Task: estimate the HISS result for neutral Mg_Ge in SrMgZn2Ge2 in P-3m1 (cell size N_atoms = 24).
Answer: average DOS within approximately ±0.4 eV of the Fermi level 0.207 states/eV per atom